| formula | symmetry | functional | total magnetic moment per atom [μ_B/atom] |
|---|---|---|---|
| ScZrP2 | I4_1/amd | r2SCAN meta-GGA | 0.00 |
| Co3Ni2BeGe3 | P3m1 | r2SCAN meta-GGA | 0.00 |
| TiCoGa4Si | P4/mmm | r2SCAN meta-GGA | 0.00 |
| inverse perovskite Ba3GeO | Pnma | r²SCANh | 0.00 |
| CaRu2O6 | P-31m | r2SCAN meta-GGA | 0.00 |
| GeSbTe2I | R-3m | r²SCAN+rVV10 | 0.00 |
| NaMgZnBeScSe5 | Pm | r2SCAN meta-GGA | 0.00 |
| Ta3WSiB4 | Pmmn | r2SCAN meta-GGA | 0.00 |